| compound | symmetry | system | theory | longitudinal modulus CL as entered in AMSET [GPa] |
|---|---|---|---|---|
| Mg3Te2Se | Cmc21 | temperature: 600, bands: hse06, carriers: holes, doping: 19 | strained cells' stresses (r2SCAN+rVV10) | 61 |
| LaY3Se6 | P21/m | - | strained cells' stresses (r2SCAN+rVV10) | 106 |
| CsK₂Ag₃As₂ | R3̄m, No. 166 | - | strained cells' stresses (r2SCAN+rVV10) | 49 |
| CuGa₂AsTe₂ | I4̄m2, No. 119 | temperature: 300, bands: hse06, carriers: holes, doping: 19 | strained cells' stresses (r2SCAN+rVV10) | 106 |
| Y2ScN3 | P-3m1 | - | strained cells' stresses (r2SCAN) | 359 |
| K₃Sb | P6₃/mmc, No. 194 | - | strained cells' stresses (r2SCAN+rVV10) | 24 |
| Hg₂WO₄ | C2/c, No. 15 | temperature: 900, bands: hse06, carriers: holes, doping: 19 | strained cells' stresses (r2SCAN+U) | 91 |
| tetradymite-type Sb₂Te₂S | - | temperature: 600, bands: hse06, carriers: holes, doping: 19 | strained cells' stresses (r2SCAN) | 41 |
| ternary skutterudite Ge3Ir2S3 | R-3 | - | strained cells' stresses (r2SCAN) | 250 |
| InGeSe | R3̄m, No. 166 | - | strained cells' stresses (r2SCAN+rVV10) | 62 |
| K₂CuNbS₄ | Fddd, No. 70 | - | strained cells' stresses (r2SCAN+rVV10) | 41 |
| La₂MgNiO₆ | R3̄, No. 148 | - | strained cells' stresses (r2SCAN+U) | 270 |
| ScGaS₃ | Cmc2₁, No. 36 | temperature: 900, carriers: electrons, doping: 19 | strained cells' stresses (r2SCAN+rVV10) | 69 |
| Ra₃Mo₂O₉ | R3̄c, No. 167 | temperature: 900, bands: hse06, carriers: electrons, doping: 19 | strained cells' stresses (r2SCAN) | 109 |
| HgTeSe₂ | C2/m, No. 12 | - | strained cells' stresses (r2SCAN+rVV10) | 58 |
| BaSnGe3O9 | P-6c2 | - | strained cells' stresses (r2SCAN) | 159 |